{"formula": "4H-SiC", "sg": "P63mc", "case": "Sc on Si's site next to interstitial F, 4H polytype, charge +1, spin 1/2, on the quasi-cubic site of Si, about Cs symmetry, nucleus: Si with 4 C at 1.84 to 1.97 Å and 1 Sc at 2.60 Å, 1.88 Å from the atom with the most spin", "xc": "HSE", "remark": "the isotropic part lacks core polarization", "²⁹Si isotropic hf coupling (Axx + Ayy + Azz)/3 [MHz]": 21.0, "A_dip(²⁹Si) (A∥ = A_iso + 2A_dip) [MHz]": -1.24}